First-principles data

GaTlF6 [R-3]; optB88-vdW; atomic volume 13.3 Å^3/atom
Zn3CdAs4P4 [P1]; DFT-LDA; atomic volume 19.8 Å^3/atom
tetragonal CsLiSe [P4/nmm, no. 129]; SCAN; atomic volume 29.0 Å^3/atom
trigonal ZrHf₂Se₄Te₂ [P3m1, no. 156]; HSE06+D3(BJ); atomic volume 25.1 Å^3/atom
rhombohedral In₃AlP₃Sb [R3m, no. 160]; MACE-MPA-0 (machine-learned potential); atomic volume 27.1 Å^3/atom
tetragonal HfTiMnCo [P4mm, no. 99]; hybrid DFT (HSE06); atomic volume 14.2 Å^3/atom
tetragonal Hf₂MnRh [P4/mmm, no. 123]; PET-OMat-S (machine-learned potential); atomic volume 16.5 Å^3/atom
Ni2In-type MnCoGe; BEEF-vdW; atomic volume 12.5 Å^3/atom
monoclinic CH₅NO₂ [Pc, no. 7]; rVV10; atomic volume 8.8 Å^3/atom
Mg3CuGa3Ge2 [P-62m]; rVV10; atomic volume 18.7 Å^3/atom
monoclinic LaGaSi [C2/m, no. 12]; MACE-MPA-0 (machine-learned potential); atomic volume 21.8 Å^3/atom
trigonal Ta₂NbSi₂C₅ [P3m1, no. 156]; DFT (r2SCAN); atomic volume 12.6 Å^3/atom
ZnGa2STe2Se [P1], +0.8% biaxial strain in the (100) plane; PET-MAD-S 1.6 (machine-learned potential); atomic volume 27.0 Å^3/atom
tetragonal Zr₂PtNiGe₂ [P4̄m2, no. 115]; optB88-vdW; atomic volume 18.5 Å^3/atom
orthorhombic SiSSe [Ima2, no. 46], at p = 8 GPa; rVV10; atomic volume 20.7 Å^3/atom
monoclinic Sc₂S₃ [C2/m, no. 12], -2.25% strain applied along the [010] axis; DFT (PBEsol); atomic volume 20.4 Å^3/atom
rhombohedral Pb₃HgSe₂Te₂ [R3m, no. 160]; hybrid DFT (HSE06); atomic volume 30.9 Å^3/atom
orthorhombic WPt [Pmma, no. 51]; r²SCAN+SOC; atomic volume 15.2 Å^3/atom
orthorhombic Ag₂In [Cmcm, no. 63]; DFT (r2SCAN); atomic volume 18.9 Å^3/atom
rhombohedral YScO₃ [R3c, no. 161]; SOGGA; atomic volume 12.6 Å^3/atom
tetragonal V₄NbB₄ [I4/m, no. 87]; PET-OMat-S (machine-learned potential); atomic volume 11.2 Å^3/atom
orthorhombic Sn₂Ge₄SiC [Fmm2, no. 42]; DFT-LDA; atomic volume 20.8 Å^3/atom
InAl2PAs2 [I-4m2], at 1 GPa; GFN1-xTB (tight binding); atomic volume 22.9 Å^3/atom
rhombohedral Zn₃In [R3̄m, no. 166]; DFT (r2SCAN); atomic volume 17.6 Å^3/atom
orthorhombic Pt₄AgTiCu₄ [Pmmm, no. 47]; hybrid DFT (HSE06); atomic volume 14.2 Å^3/atom
monoclinic LaHgHfAs₃ [P2₁/m, no. 11]; r²SCAN+D3(BJ); atomic volume 23.0 Å^3/atom
V2WSi6 [C222]; r²SCAN+SOC; atomic volume 12.8 Å^3/atom
monoclinic Cr₂GaC [C2/m, no. 12]; hybrid DFT (HSE06) (remark: doubtful); atomic volume 12.6 Å^3/atom
cubic Cs₂KTlCl₆ [Fm3̄m, no. 225]; PET-MAD-S 1.6 (machine-learned potential); atomic volume 33.9 Å^3/atom
RbAgBr2 [P4/nmm]; mBEEF; atomic volume 35.7 Å^3/atom
trigonal TiSi₄C₅ [P3m1, no. 156]; DFT (r2SCAN); atomic volume 10.9 Å^3/atom
tetragonal Hf₂As₃S [P4mm, no. 99]; rev-vdW-DF2; atomic volume 18.7 Å^3/atom